Simulation summary

A Zn atom (bonded to 4 O at 1.92 to 2.04 Å) in amorphous InGaZnO4 of low density (4.75 g/cm³) (defect-free, quenched sample 5) was studied in r2SCAN with semicore states (remark: such values missed their lab check; a learned potential made the glass), where its nuclear quadrupole coupling constant C_Q of ⁶⁷Zn equals 31.7 MHz.